Computed values

We ran r2SCAN meta-GGA on tetragonal TiPdAg (P4/nmm, tetragonal) and found that its absorption cross section per particle volume (C<sub>abs</sub>/V) for a small sphere immersed in water, 400 to 700 nm is 18 μm²/μm³ and its absorption cross section per particle volume (C<sub>abs</sub>/V) for a small sphere immersed in water, 700 to 1350 nm is 4.3 μm²/μm³.
We ran r2SCAN meta-GGA on orthorhombic Ag<sub>2</sub>Au<sub>5</sub>Sb (Cmmm, orthorhombic) and found that its absorption cross section per particle volume (C<sub>abs</sub>/V) for a small sphere immersed in water, 400 to 700 nm is 21 μm²/μm³ and its absorption cross section per particle volume (C<sub>abs</sub>/V) for a small sphere immersed in water, 700 to 1350 nm is 2.8 μm²/μm³.